Simulation summary

With DD-r²SCAN + one-dimensional multiphonon theory with HSE06 coupling, we obtain for substitutional Se on the O site in IGZO [No. 10] (with its cations ordered, on the O site with 2 Ga + 2 Zn neighbours at a mean 2.03 Å, net spin 1 μB at charge +3 and 0 μB at charge +2, in a metastable form at charge +3) (remark: one charge is never the lowest (negative U); the carrier changes its orbital on the way; the repulsion is overstated; such values missed their lab check badly, and real capture can be far faster) a direct multiphonon capture cross-section at 300 K (hole capture at charge +2) of 1.6e-21 cm².
Calculations on an O atom (in Cl3H2HfO3Si; bonded to Si and Hf) of the adsorbed product of the step Hf-O-H* + SiCl4 → Hf-O-SiCl3* + HCl (earlier: HfCl4 binds at O-H and loses Cl as HCl, then H2O replaces the grafted group's Cl with OH, releasing HCl (three times)) on silanol-terminated SiO2 (α-cristobalite, (101) face) with 4.9 single ≡Si–OH sites per nm² (coverage 0.61 per nm²) with HSE06 ΔSCF on r²SCAN+rVV10 geometries (remark: not checked against measurements; the product may have lower forms) yield a core-level O 1s binding-energy shift (relative to O bonded to 2 H in gaseous H2O) of -2.58 eV.